Computed values

Crystal & Symmetry & System & Theory & Result \\
\hline
Mg1 Na2 Sn1 Te4 & I-42m, tetragonal & - & r2SCAN+rVV10 & density 4.74 g/cm³; energy above competing phases 12 meV/atom; cohesive energy 2.96 eV/atom \\
N1 Sr3 & P63/mcm, hexagonal & - & r²SCAN & width of the clear window above the lowest plasmon 0.00 eV; width of the hyperbolic range of photon energy 0.00 eV; chroma C* 10; lightness L* 50; redness a* 10; yellowness b* 0.00 \\
tetragonal scheelite BiVO4 & I41/a, tetragonal & - & DD-r2SCANH with spin-orbit coupling & calculated band gap 3.29 eV \\
Cs1 Pb1 Sb1 & Cmc21, orthorhombic & temperature: 600, doping: 20 & a relaxation time of 10 fs in r2SCAN with spin-orbit coupling & peak power factor with electrons at 600 K for 10 fs 20.4 μW/(cm K²); peak power factor with holes at 600 K for 10 fs 14.4 μW/(cm K²) \\